{"compound": "CrSrTeO₆", "space_group": "P-42₁m", "method": "r²SCAN+U+rVV10", "magnetic moment [μ_B/atom]": 0.00}
{"compound": "Tl2PbGeSe4", "space_group": "I-42m", "method": "r2SCAN meta-GGA", "calculated density [g/cc]": 7.08, "ΔE vs. competing phases [meV per atom]": 44, "cohesion energy [eV atom⁻¹]": 3.10}
{"compound": "Y4Cu5Ge3", "space_group": "P-6m2", "method": "r2SCAN meta-GGA", "average volume per atom [Å³ per atom]": 18.9}
{"compound": "Eu₂O₂I", "space_group": "I4/mmm", "method": "DFT (PBE)", "formation energy [eV atom⁻¹]": -2.66}
{"compound": "NiFeO₃H", "space_group": "R3m", "method": "HSE06 hybrid DFT", "calculated E_gap [eV]": 2.72}
{"compound": "Cu₃LaSe₃", "space_group": "R-3", "method": "r²SCANh", "average volume per atom [Å³ per atom]": 21.3}
{"compound": "δ-aluminium oxide hydroxide", "space_group": "Pmn2₁", "expt.": "density 3.533 g/cm³ (δ)", "method": "r2SCAN meta-GGA", "calculated density [g/cc]": 3.53, "ΔE vs. competing phases [meV per atom]": 26, "cohesion energy [eV atom⁻¹]": 5.37}
{"compound": "SnPbNa₂O₄", "space_group": "P2/c", "method": "r2SCAN meta-GGA", "average volume per atom [Å³ per atom]": 14.1}
{"compound": "TlMgSc", "space_group": "Cmmm", "system": "(131) surface plane", "method": "r2SCAN meta-GGA", "surface energy σ [J m⁻²]": 0.90}
{"compound": "TaCs₃S₄", "space_group": "Cmc2₁", "method": "DFT (PBE)", "formation energy [eV atom⁻¹]": -1.31}
{"compound": "MnAgF₃", "space_group": "Cmcm", "method": "r²SCAN+U", "calculated minimum direct band gap [eV]": 1.59}
{"compound": "BiLi₅I₄", "space_group": "C2/m", "method": "r²SCAN+D4", "magnetic moment [μ_B/atom]": 0.00}
{"compound": "SrMg2N2", "space_group": "P-3m1", "method": "HSE06 hybrid DFT", "magnetic moment [μ_B/atom]": 0.00}
{"compound": "CuNaTe", "space_group": "C2/m", "method": "r²SCAN+rVV10", "formation energy [eV atom⁻¹]": -0.57}
{"compound": "Gd₃O₂NH₂", "space_group": "R3m", "method": "DFT (PBE)", "calculated E_gap [eV]": 2.02}
{"compound": "ZrK₂Se₃", "space_group": "Cmc2₁", "method": "DFT (PBE)", "calculated density [g/cc]": 3.34, "cohesion energy [eV atom⁻¹]": 4.00}